Compound & Space group & System & Functional & Remark & Result \\
\hline
HgZnSe2 & P-4m2 & - & hybrid DFT (HSE06) & - & calculated widest gap in the density of states around E$_{F}$ 0.855 eV; calculated HOMO-LUMO gap 0.855 eV \\
LiCa2Y3S6 & C2/m & - & DFT (PBEsol) & - & volume per atom 20.7 Å³/atom \\
HfTiS2Se2 & Pm & sheet, 1 layer & DFT (r2SCAN) & - & electron affinity 5.45 eV \\
BaSb$_{2}$Zn$_{2}$ & P$\bar{3}$m1 & (11$\bar{2}$0)-oriented surface, film 4.5 angstroms in thickness & DFT (r2SCAN) & - & IP 3.94 eV \\
V9Mo2 & C2/m & (110) surface, 7.9 Å film & r2SCAN+SOC & - & E$_{vac}$ − E$_{F}$ 4.09 eV \\
PtSc$_{2}$Sn & P4/mmm & - & PET-OMAD-S (machine-learned potential) & without LO-TO splitting & highest Γ-point phonon frequency 237 cm⁻¹ \\
C$_{6}$Ti$_{5}$Zr & P$\bar{3}$m1 & - & DFT (r2SCAN) & - & DOS within ~0.4 eV of E$_{F}$ 0.141 states/eV per atom \\
Mg$_{3}$SSnTe$_{3}$ & Cm & - & hybrid DFT (HSE06) & - & ρ$_{calc}$ 4.915 g/cm^3; average distance from each atom to its closest neighbor 2.794 angstrom; lattice parameter a 13.87 angstrom; lattice constant b 4.132 angstrom; c-axis lattice parameter 7.273 angstrom; β (conventional cell) 100.5 ° \\
CoNiRu$_{2}$ & R$\bar{3}$m & (11$\bar{2}$0)-oriented surface, film 7.8 angstroms in thickness & hybrid DFT (HSE06) & - & DOS within ~0.2 eV of E$_{F}$ 0.435 states/eV per atom; spin polarization ratio near the Fermi energy -13.18 %; maximum site-projected spin moment 2.282 μ_B \\
MgLa2SiO6 & R-3 & Ga substituting for Si, 1 in 4 & DFT (r2SCAN) & - & calculated widest gap in the density of states around E$_{F}$ 4.618 eV; calculated HOMO-LUMO gap 0.000 eV \\
CdZr & P4/nmm & (1 1 0)-oriented surface, film 8.7 angstroms in thickness & DFT (PBEsol) & - & specific surface energy 1.46 J m⁻² \\
Cu$_{2}$Hf & P6/mmm & (10$\bar{1}$1)-oriented surface, film 15.6 angstroms in thickness & optB86b-vdW & - & calculated bandgap 0.00 eV \\
AlCu$_{2}$InTe$_{4}$ & I$\bar{4}$2m & (1 0 0)-oriented surface, film 15.2 angstroms in thickness & WC & - & electron affinity 3.71 eV \\
RuV$_{2}$ & I4/mmm & neutral B$_{i}$ defect, supercell of 27 atoms, under ruthenium-rich conditions & hybrid DFT (HSE06) & doubtful: it includes the strain energy of another functional's geometry & energy of formation 1.66 eV \\
MoS$_{3}$SeSn & C2/m & ultrathin sheet, 2L & HISS & - & calculated bandgap 0.00 eV \\
InAlN2 & Pmn21 & neutral N vacancy (site 3 of 4), 32-atom cell, from the pure elements & hybrid DFT (HSE06) & - & energy of formation 4.42 eV \\
IrSiTe & P2$_{1}$/c & (0 1 0)-oriented surface, film 9.4 angstroms in thickness & hybrid DFT (HSE06) & - & average distance from each atom to its closest neighbor 2.398 angstrom; film thickness (nucleus to nucleus) 7.944 angstrom; minimum interatomic distance 2.258 angstrom \\
Ba$_{2}$O$_{7}$SrTi$_{2}$ & Cmmm & - & DFT (r2SCAN) & - & mixing energy relative to Sr$_{3}$Ti$_{2}$O$_{7}$ and Ba$_{3}$Ti$_{2}$O$_{7}$ in the I4/mmm structure 8.592 meV per atom \\
Sc$_{7}$Y$_{3}$ & C2/m & (1 1 0)-oriented surface, film 9.0 angstroms in thickness & HISS & - & DOS within ~0.2 eV of E$_{F}$ 1.329 states/eV per atom \\
Cs$_{2}$F$_{12}$Ge$_{2}$LiNa & C2 & - & DFT (PBEsol) & - & 50th-percentile optical transition energy 13.87 eV; mixing energy relative to CsLiGeF$_{6}$ and CsNaGeF$_{6}$ in the P312 structure 2.653 meV per atom \\
NbW & - & (111)-oriented slab, ≈7 Å thick, Nb → Mo substitution at the outermost Nb sites & AM05 & - & DOS within ~0.2 eV of E$_{F}$ 0.918 states/eV per atom \\
Bi$_{2}$Cl$_{2}$MgMnS$_{4}$ & C2/m & - & PET-OMat-S (machine-learned potential) & not the ground state & volume per atom 23.4 Å³/atom \\
Ti3TaNb & C2/m & (110) surface, 9.6 Å film & DFT (r2SCAN) & - & specific surface energy 2.20 J m⁻² \\
Cd$_{4}$S$_{5}$Zn & Imm2 & (1 0 0)-oriented surface, film 8.1 angstroms in thickness & PBEsol+D3(BJ) & doubtful: it includes the strain energy of another functional's geometry & specific surface energy 0.72 J m⁻² \\
orthorhombic CaO$_{3}$Sn & - & Bi$_{Ca}$ defect, sublattice concentration 1/8 & DFT (LDA) & doubtful: it includes the strain energy of another functional's geometry & substitution energy 6.18 eV \\
AuLiS$_{2}$ & C2/m & (1 0 0)-oriented surface, film 16.8 angstroms in thickness & MS0 & - & IP 6.12 eV \\
MoNbW$_{2}$ & Immm & - & PBEsol+DMFT & - & calculated bandgap 0.00 eV \\
GeHfO$_{8}$Sn$_{2}$ & Immm & neutral Ge$_{Sn}$ defect, 24-atom simulation cell & DSH & - & calculated widest gap in the density of states around E$_{F}$ 4.074 eV; calculated HOMO-LUMO gap 4.074 eV \\
Au$_{7}$Pd$_{5}$ & C2/m & (1 0 0)-oriented surface, film 12.8 angstroms in thickness & DFT (r2SCAN) & - & specific surface energy 1.38 J m⁻² \\
MoSeTe & - & P$_{Te}$ defect in a sheet, sublattice concentration 1/12 & hybrid DFT (HSE06) & - & calculated widest gap in the density of states around E$_{F}$ 0.845 eV; calculated HOMO-LUMO gap 0.709 eV; total spin magnetic moment of the cell 1 μ_B; maximum site-projected spin moment 0.212 μ_B \\
C$_{3}$GeSi & Cm & neutral V$_{C}$ defect (site 3 of 6), 30-atom cell, chemical potentials of the pure elements & OFR2 & doubtful: it includes the strain energy of another functional's geometry & energy of formation -1.49 eV \\
MoRu3Si2 & - & (110) film, about 8 Å thick (on the ordered crystal's own axes), with Ni for the outermost Ru & hybrid DFT (HSE06) & - & DOS within ~0.2 eV of E$_{F}$ 0.245 states/eV per atom \\